Simulation summary

In₂GeIBrCl₂ in I4mm, #107 by HSE06 -> calculated band-gap energy 1.91 eV
Y₂MgAu₄Al₃ in P-4m2, #115 by r2SCAN -> unscreened free-carrier plasma energy ħω_p 4.85 eV, minimum Drude plasma frequency over polarization directions 3.94 eV, lowest plasmon frequency 11.32 eV, plasmonic figure of merit −ε′/ε″ at 633 nm 0.79, fraction of incident sunlight absorbed by an opaque specimen 35 %, VLT (10 nm film) 37 %
Ti₃Mn₂In in P4/mmm, #123 by r2SCAN -> ε″ (interband, 0.5 eV) 13, ε″ (interband, 0.75 eV) 31, ε″ (interband, 1 eV) 27, ε″ (interband, 1.25 eV) 31, ε″ (interband, 1.5 eV) 26, ε″ (interband, 2 eV) 34
PdU₂S₄ in Fdd2, #43 by r2SCAN -> number of electrons in occupied 4d states per Pd atom 9.1, Pd 4d-band center vs. VBM (occupied states) -2.62 eV, number of electrons in occupied 6d states per U atom 2.4, number of electrons in occupied 5f states per U atom 2.9, U 5f-band center vs. VBM (occupied states) -1.07 eV, number of electrons in occupied 3p states per S atom 4.4
Ni₅IrSe₁₂ in C2/m, #12 by r2SCAN+rVV10 -> average Bader volume of Ni 10.3 Å^3, average Bader volume of Ir 17.2 Å^3, average Bader volume of Se 22.9 Å^3
Ag₂CoPdF₆ in P-1, #2 by r2SCAN+U -> V/N 13.2 A^3/atom
Y₂ScZn in Imm2, #44 by r2SCAN -> volume-normalized absorption cross section of a small nanosphere in water (400–700 nm) 20 μm²/μm³, volume-normalized absorption cross section of a small nanosphere in water (700–1350 nm) 7.1 μm²/μm³
Ba₂ZnF₇ in C2/c, #15 by r2SCAN -> size of the Zn NMR quadrupolar coupling C_Q 2.88 MHz, highest NQR transition frequency for Zn 0.777 MHz
strontium selenide in R3m, #160 by r2SCAN+rVV10 -> enthalpy of formation -2.29 eV/atom; vs expt.: SrSe (Fm-3m): formation enthalpy = -92.2 kcal/mol (298 K)
LuTeI in P3m1, #156 by r2SCAN+rVV10 -> V/N 35.9 A^3/atom
NaBi(CO₃)₂ in C2/c, #15 by r2SCAN -> average Bader volume of Na 8.9 Å^3, average Bader volume of Bi 17.8 Å^3, average Bader volume of C 3.1 Å^3, average Bader volume of O 15.2 Å^3
Tm₅Pd₂In₄ in Pbam, #55 by r2SCAN -> average Bader volume of Tm 17.2 Å^3, average Bader volume of Pd 24.9 Å^3, average Bader volume of In 30.0 Å^3
Th₆Mg₂₃ in Fm-3m, #225 by r2SCAN -> avg. Bader charge (Th) 0.11 e, avg. Bader charge (Mg) -0.03 e
Ac₃Cu₂CmO₈ in P4mm, #99 by r2SCAN+U -> 3d-projected local density of states at the Fermi level per eV per copper atom 0.15, 6d-projected local density of states at the Fermi level per eV per actinium atom 0.007, 5f-projected local density of states at the Fermi level per eV per actinium atom 0.006, N_6d(E_F) of curium in states/(eV·Cm atom) 0.047, N_5f(E_F) of curium in states/(eV·Cm atom) 1.32, 2p-projected local density of states at the Fermi level per eV per oxygen atom 0.12
vanadium oxydifluoride in P2, #3 by r2SCAN+U -> max. atomic-sphere spin moment m_s 0.74 Bohr magnetons, energy by which the best altermagnetic configuration is favored over the best non-altermagnetic one -1.0 meV per magnetic atom
SrLaMgIn in P4mm, #99 by r2SCAN -> real permittivity ε′ at 633 nm -5.8, ε_2 at 633 nm 17
PbNp(PO₄)₂ in R-3, #148 by r2SCAN -> enthalpy of formation -2.60 eV/atom
Mn₃Sc₃S₈ in C2/m, #12 by r2SCAN -> number of electrons in occupied 3d states per Mn atom 5.2, Mn 3d-band center vs. VBM (occupied states) -2.85 eV, number of electrons in occupied 3d states per Sc atom 1.6, number of electrons in occupied 3p states per S atom 4.9, S 3p-band center vs. VBM (occupied states) -2.69 eV
Ho₅S₇ in C2/m, #12 by r2SCAN -> volume-normalized absorption cross section of a small nanosphere in water (400–700 nm) 2.7 μm²/μm³, volume-normalized absorption cross section of a small nanosphere in water (700–1350 nm) 11 μm²/μm³
Pb3GeO5 in P21 by r2SCAN -> stiffness matrix element C46 1.8 GPa
niobium(III) oxide in C2/c, #15 by r2SCAN -> average interband ε₂ between 800 and 2500 nm 4.9
Sm2B4O9 in P-1 by r2SCAN -> CBM effective mass 5.70 m0
Sr₂BiV₃O₁₁ in P-1, #2 by r2SCAN -> K_0 70 GPa
Ti₂V₃Al₃ in Pmmm, #47 by r2SCAN -> 3d-projected local density of states at the Fermi level per eV per titanium atom 0.61, 3d-projected local density of states at the Fermi level per eV per vanadium atom 0.58, 3p-projected local density of states at the Fermi level per eV per aluminum atom 0.12